First-principles data

r2SCAN gives a substitutional Cl impurity at the S site (next to 3 Mg and 1 Zn) in ordered Mg₀.₅Cd₀.₂₅Zn₀.₂₅S [R3m] (1 out of 16) a length of lattice vector a of 3.994 Å, a c-axis lattice parameter of 39.51 Å, an avg. dopant–NN distance (4 neighbors) of 2.766 Å and a relative change in volume per atom of 1.110 %.

PBE predicts that a neutral missing Si atom (4-fold site) in γ-Si₃N₄ (28-atom supercell) (remark: doubtful: the cell, or its vacuum, may be too small for this result) has a mean outward displacement of first-shell atoms from the defect site of 0.314 Å and a largest atomic shift in the host crystal of 0.325 Å.

HSE06 gives a (112̄0) slab of NaBiSeTe [R3m] (4.4 Å slab) a calculated bandgap of 2.4 eV.

PBEsol predicts that neutral antisite Al on the As sublattice (site 3 of 5) in Al₈As₇Bi [Pmm2] (32-atom supercell) (remark: doubtful: the moment doesn't fit the electron count, so bands are partly filled on this k-mesh) has a total spin magnetic moment of the cell of 0.661 μB and a highest spin moment of any atom of 0.056 μB.